cubic rocksalt (B1) Al₀.₈₃Sc₀.₁₇N with 33.3% gallium substitution on the cation sublattice, stress-free, one quasi-random Al24Ga16Sc8N48 cell
functional: HSE06 on r2SCAN+rVV10 geometries
remark: this method missed its lab check
theoretical VBM–CBM gap (counting any defect levels): 3.70 eV

gaseous NiF(dmamp), name: (1-dimethylamino-2-methyl-2-propoxo)fluoronickel
functional: r2SCAN-D4//ωB97X-D3(BJ)
remark: not checked against measurements
ionisation energy (vertical): 8.03 eV
adiabatic ionization potential: 7.62 eV
adiabatic electron affinity: 0.68 eV
VDE of the anion: 1.07 eV

Me-amd adsorbed on Ru(0001) precovered with 9.8 O per nm², 1.02 nm² cell, Me-amd: N,N'-dimethylacetamidinate
functional: rev-vdW-DF2
shortest interfacial N–Ru bond, adsorbate N to surface Ru: 2.11 Å
max. C-N bond length (adsorbate): 1.48 Å
C–C bond length in the adsorbate: 1.51 Å

Al(CH₃)₂* + CuCl* → Al(CH₃)₂Cl* + Cu* on θ-CuAl₂(001) (Al termination)
functional: RPBE//rev-vdW-DF2
remark: this method puts whole depositions too far uphill; the surface itself rearranges
reaction energy at infinite separation of the adsorbed species: -0.28 eV

ruthenium cluster containing 3 atoms, supported on cobalt(0001), lowest flat-lying form
functional: RPBE
remark: its magnetic state differs between methods
shortest Ru-Ru distance in the cluster: 2.51 Å
shortest distance to a surface Co atom: 2.34 Å
q_B(cluster): -0.26 e
cluster net spin magnetic moment from Hirshfeld analysis: 4.2 μ_B
adhesion energy relative to the free cluster frozen in its supported geometry (positive = bound): 7.04 eV

near-surface diffusion of atomic N into the Mo(111) slab, 1.9 N atoms/nm², from its most stable site on the surface to that up to 2.15 Å deep
functional: BEEF-vdW on rescaled rev-vdW-DF2 geometries
E_a (overall, without ZPE): 3.05 eV

SiHCH₃* → SiCH₃* + H* on C49 TiSi₂(021) (Si-terminated, a < c < b setting)
functional: harmonic transition-state theory on rev-vdW-DF2
remark: this method missed its lab check on barriers
log10(k_1/s⁻¹), forward step, T = 200 °C: 11.6
log10(k_1/s⁻¹), forward step, T = 300 °C: 12.0
log10(k_1/s⁻¹), forward step, T = 400 °C: 12.3
log10 of the reverse rate coefficient in s⁻¹ per surface site at 300 °C, for unit coverages of the reacting species: 7.7

4H-CSi, Zr interstitial (Zrᵢ), in the lowest form on its migration path
functional: r2SCAN
remark: the supercell may bias an open shell's anisotropy; not checked against measurements
algebraically smallest eigenvalue of P_ij, the elastic dipole tensor, in the 0 charge state (positive if the crystal expands): 26.1 eV
intermediate principal elastic dipole component, charge 0 (sign convention: positive = expansive): 29.1 eV
largest principal value of the elastic dipole tensor in charge state 0 (positive for lattice expansion): 43.3 eV

amorphous InZnO_x (In/Zn = 1/5), Zn atom (bonded to 4 O; to 5 O without the defect; 2.27 Å from the defect) at an O vacancy holding one H (charge +1; as H on metal; the missing O was bonded to 4 Zn; nearest metals Zn at 1.8 Å, Zn at 1.8 Å, Zn at 2.4 Å, Zn at 2.9 Å and Zn at 3.1 Å)
functional: HSE06 on r2SCAN geometries
remark: such values missed their lab check; a learned potential made the glass
⁶⁷Zn C_Q: -21.8 MHz

Si, Te–vacancy complex (Te_Si–v_Si), charge +1, spin 1/2, about Cs symmetry, nucleus: Si with 4 Si at 2.35 to 2.36 Å, 5.91 Å from the atom with the most spin, mean of 2 alike
functional: DD-PBE0 on HSE06 geometries
site spin magnetisation (Voronoi-cell integration): 0.016 electrons

4H-SiC (P63mc) with Ga on 1.56% of the Si sites (7.6×10²⁰ cm⁻³), periodic array of neutral dopants, site beside 4 C (hexagonal), at the undoped r2SCAN lattice, site symmetry 3m, no spin-orbit coupling
functional: HSE06 on r2SCAN geometries
remark: this method missed its lab check; another form is close in energy, and other methods may prefer it
theoretical bandgap shift upon doping, measured between the host-like band edges: -0.088 eV

low-density amorphous structure of InGaZnO₄ at 5.53 grams per cubic centimetre, O atom (bonded to 2 In and 2 Zn; 2.44 Å from the defect) at an O vacancy (charge +2; the missing O was bonded to 2 In, 1 Ga and 1 Zn; nearest metals Zn at 2.2 Å, In at 2.5 Å, In at 2.6 Å, Ga at 3.0 Å and Ga at 3.3 Å)
functional: HSE06 on r2SCAN geometries
remark: such values missed their lab check; a learned potential made the glass; includes a lasting rearrangement of the glass
¹⁷O C_Q: 2.75 MHz

GaN, Au-for-Ga substitution (Au_Ga), net spin 1 μB at charge -1 and 0 μB at charge -2
functional: HISS
remark: this method missed its lab check
(2−/−) CTL above the VBM: 2.59 eV
(2−/−) CTL below the CBM: 1.46 eV

layered hexagonal (held flat) AlN with Mg on 16.7% of the cation sites and Zr on 16.7% of the cation sites, stress-free, one quasi-random Al32Mg8Zr8N48 cell
functional: LDA
remark: not checked against measurements
energy relative to the wurtzite phase: 62.5 meV per formula unit

α-quartz O₂Si, Cu interstitial (Cuᵢ), net spin 0 μB at charge +1 and 1 μB at charge 0
functional: DD-r2SCAN
remark: one charge is never the lowest (negative U); such values missed their lab check
vertical absorption energy for exciting an electron from the defect at charge 0 to the conduction band: 5.31 eV
vertical emission energy for radiative hole capture at charge state 0: 5.27 eV

clean Cu₂O(111) surface, ordered monolayer of the thiol C12H26S (R-SH → RS* + H*, R = dodecyl, H* on a surface anion)
functional: r2SCAN+rVV10 on rev-vdW-DF2 geometries
remark: this kind of calculation missed its lab check; a non-stoichiometric surface may be more stable; at one density or more, the molecules pull a cation off the surface, and may etch it; at one density or more, includes a rearrangement of the surface
most favorable packing density by energy per molecule (3.23 or 4.84): 3.23 molecules/nm²

rutile TiO2 with 1 Ga for Ti and 1 Ta for Ti in 8 formula units, lowest arrangement found, stress-free, space group Cm
functional: r2SCAN+rVV10
remark: not checked against measurements
average Ti bond length: 1.952 Å
minimum Ti bond distance d_min: 1.837 Å
ECN of Ti: 5.8
largest titanium shift from the ideal position: 0.14 Å
average Ga bond length: 1.981 Å
minimum Ga bond distance d_min: 1.964 Å

CaZrO₃ perovskite, (001) film at +2% biaxial strain, space group P21/m, pseudocubic axes a ≤ b, single domain at 0 K and fixed strain
functional: LDA
remark: not checked against measurements
ΔD/(ε_0 ΔE) normal to the film between E = ±1 MV/cm: 25.7
out-of-plane polarization change ΔP_⊥ under an applied field of 1 MV/cm: 2.19 μC cm⁻²
capacitive energy density at 1 MV/cm (E ⊥ film plane): 1.08 J/cm³

reaction (EtCp)* → cyclo[C(CHCH3)CHCHCHCH]* + H* on Si-terminated CoSi2(111)
functional: harmonic transition-state theory on r2SCAN+rVV10//rev-vdW-DF2
remark: the same calculation in rev-vdW-DF2 missed its lab check on barriers; the barrier may be too low, as DFT didn't follow the whole path
log10(k_1/s⁻¹), forward step, T = 200 °C: 4.1
log10(k_1/s⁻¹), forward step, T = 300 °C: 5.6
log10(k_1/s⁻¹), forward step, T = 400 °C: 6.6
log10 of the reverse rate coefficient in s⁻¹ per surface site at 300 °C, for unit coverages of the reacting species: 3.5

gas-phase oxidative addition MoCp(CO)(NO) + SiH4 → MoH(SiH3)Cp(CO)(NO)
functional: ωB97X-D3(BJ)
remark: the bond is only partly broken in the product
Hirshfeld partial charge on Mo in the reaction product: 0.34 e

wurtzite AlN in P63mc, O on N's site next to a vacancy of Al, charge +1, spin 3/2, about Cs symmetry, nucleus: Al with 4 N at 1.87 to 1.88 Å, 1.88 Å from the atom with the most spin, mean of 2 alike, the lower in isotropic coupling's size of 2 such
functional: DD-PBE0 on HSE06 geometries
remark: a state with opposed spins is lower; the ground state is unsure
²⁷Al nuclear quadrupole coupling constant (NQCC): -3.06 MHz
site spin magnetisation (Voronoi-cell integration): 0.001 electrons

gaseous CoCl, name: cobalt monochloride
functional: binary-encounter-Bethe (BEB) theory on Hartree-Fock orbitals with an ωB97M-V threshold
remark: not checked against measurements; its ionization threshold is unsure; Hartree-Fock's electronic state may differ from DFT's
maximum total electron-impact ionization cross section: 6.58 Å²
incident electron energy at maximum ionization cross section: 68 eV

bare rutile SnO2(110), ordered monolayer of the thiol C12H26S (R-SH → RS* + H*, R = dodecyl, H* on a surface anion), 2.33 molecules per nm², 1 per cell
functional: rev-vdW-DF2
remark: sensitive to the slab's thickness
total number of gauche linkages in the tails: 0 per cell
⟨N_bonds⟩ (molecule–surface): 1 per molecule
S_ads–Sn_surf bond distance: 2.51 Å

a-SiBCN containing 8 at.% H (Si₂₈B₂₄N₅₄C₈H₁₀ cell), one Ar atom
functional: transition-state theory on r2SCAN on r2SCAN+rVV10 geometries
remark: not checked against measurements; the glass is a bond-switching model; uncertain by an order of magnitude or more; a real film may be far more permeable
log10 of the permeation coefficient in mol/(m·s·Pa) (low-pressure limit, 200 °C, median of 5 cells): -33.2
log10 of the permeation coefficient in mol/(m·s·Pa) (low-pressure limit, 400 °C, median of 5 cells): -27.5